With r2SCAN+rVV10, we obtain for a neutral Al atom on Ga's site in clean (10-10) surface of GaN strained in-plane by +3.0% (1.40 nm² cell) a mean length of the Al atom's bonds to the host (in the top atomic layer) of 1.84 Å, a mean length of the Al atom's bonds to the host (in the second atomic layer) of 1.91 Å, a mean length of the Al atom's bonds to the host (in the third atomic layer) of 1.93 Å, a mean length of the Al atom's bonds to the host (in the fourth atomic layer) of 1.92 Å and a mean length of the Al atom's bonds to the host (in the sixth atomic layer) of 1.92 Å. With r2SCAN+rVV10, we obtain for the reaction Al (adatom) + Ge (top layer) → Al (top layer) + Ge (adatom) (incorporation of an adatom) on clean Si(001)-(2×1) surface with Ge as the topmost atomic layer (2.36 nm² cell) (remark: includes a rearrangement of the surface) a mean length of the Al atom's bonds to the host (as an adatom) of 2.59 Å. Calculations on a neutral Al atom on Si's site in bare silicon (001) wafer surface, 2×1 reconstructed (2.36 nm² cell) with r2SCAN+rVV10 yield a mean length of the Al atom's bonds to the host (in the top atomic layer) of 2.41 Å, a mean length of the Al atom's bonds to the host (in the second atomic layer) of 2.47 Å, a mean length of the Al atom's bonds to the host (in the third atomic layer (between the dimer rows)) of 2.44 Å, a mean length of the Al atom's bonds to the host (in the fourth atomic layer (between the dimer rows)) of 2.44 Å, a mean length of the Al atom's bonds to the host (in the sixth atomic layer) of 2.42 Å and a mean length of the Al atom's bonds to the host (in the ninth atomic layer) of 2.42 Å.